Compound; Space group; System; Functional; Result
niobium disulfide (NbS2); -; two-dimensional (2D) nanosheet; vdW-DF-cx; mean density of states in a window of roughly ±0.2 eV centred on EF 0.851 states/eV per atom
CdAg intermetallic; P-3m1; 2:2 superlattice; GGA-PBE; "D_calc 9.246 g/cm^3; mean nearest-neighbor separation 2.944 Å; lattice parameter a 3.057 Å; lattice parameter c 9.779 Å; average distance from Cd to its 12 nearest neighbors 3.073 Å; average distance from Ag to its 12 nearest neighbors 3.000 Å"
In3NPSb; P3m1; -; PET-OMat-S (machine-learned potential); formation enthalpy 0.13 eV per atom
vanadium ditelluride (VTe2); -; two-dimensional (2D) nanosheet; PW91; magnetic moment per atom 0.30 Bohr magnetons per atom
Mg2CdZnSe2S2; C2/m; 2 + 2 superlattice; GGA-PBEsol; mean atomic volume 19.0 Å³/atom
BiSbSe2Te; -; two-dimensional (2D) nanosheet, two monolayers stacked with a 180° twist, selenium above selenium; LDA (VWN); computed band gap 0.65 eV
GaSb; -; sheet, two layers, turned 180°, Sb over Sb; rev-vdW-DF2; vacuum work function 4.52 eV
TaSTe; -; two-dimensional (2D) nanosheet; GGA-PBEsol; mean density of states in a window of roughly ±0.2 eV centred on EF 0.781 states/eV per atom